First-principles data

| compound | case | method | remark | result |
|---|---|---|---|---|
| polar orthorhombic (Pca21) Hf0.5Zr0.5O2 with Al on 6.25% of the cation sites and F on 3.12% of the anion sites | stress-free, one quasi-random Hf15Zr15Al2O62F2 cell, single domain, axis 1 the long one and 3 along the polarization as counted from fluorite | r²SCAN | not checked against measurements | d33 -1.5 pm/V; d31 -6.8 pm/V; d32 -1.8 pm/V; d15 -6.7 pm/V; d24 6.7 pm/V; effective piezoelectric coefficient d33,f of a clamped film along c -3.70 pm/V |
| amorphous In-Ga oxide (In:Ga = 1:1) | O atom (of a hydroxyl; neighbours Ga at 1.83 Å (which has 4 O), In at 2.16 Å (6 O), In at 2.26 Å (7 O); H at 1.110 Å; 1.11 Å from the defect) at interstitial H (charge +1; as a hydroxyl; nearest metals Ga at 2.4 Å, Ga at 2.5 Å, In at 2.6 Å, In at 2.6 Å and In at 2.7 Å) | HSE06 ΔSCF on r2SCAN geometries | a learned potential made the glass; without the cell's charged background, about 0.2 eV higher per unit of positive charge | ΔE$_B$(O 1s) with respect to the pristine-film O average 0.79 eV |